Simulation summary

Compound & Symmetry & Theory & Atomic volume [Å³/atom] \\
\hline
TaRu2In & Fm-3m & revTPSS & 15.7 \\